DFT results

PBE+D3 predicts that alpha-Li2O (+1.2% biaxial strain in the (110) plane) has a softest optical mode frequency at q = 0 (negative if unstable) of 409.6 cm^-1.

As measured, unstrained SrTiO3 (Pm-3m) has a density of 5.123 g/cm³ (298 K). DFT (PBEsol) predicts that SrTiO3 (P63/mmc) (+2.4% biaxial strain in the (0001) plane) has a unit cell dimension a of 5.683 Å, a length of lattice vector c of 13.50 Å, a density of 4.841 g/cc, an avg. NN distance r_NN of 2.088 Å, a smallest first-neighbour distance of titanium of 1.911 Å and a distance from titanium to the furthest atom in its first coordination sphere of 2.015 Å.

Measurements on AlAs (F-43m) find a longitudinal speed of sound of 5.7 km/s (approximate, derived from GaAs/AlAs superlattice line frequencies with elastic model, along growth axis, Raman folded acoustic phonons) and a Debye temperature of 416 K (single crystal). PBE+D3(BJ) gives B3 AlAs a polycrystalline longitudinal sound velocity of 5.862 km s⁻¹, a speed of sound (shear waves, polycrystal) of 3.336 km s⁻¹ and a Debye temperature derived from elastic moduli of 389.2 K.

DFT (PBEsol) predicts that C9Ge5SiSn3 (#157) (+2% biaxial strain in the (0001) plane, other dimensions held) (remark: doubtful) has a ΔE vs. the undeformed cell of 12.76 meV per atom.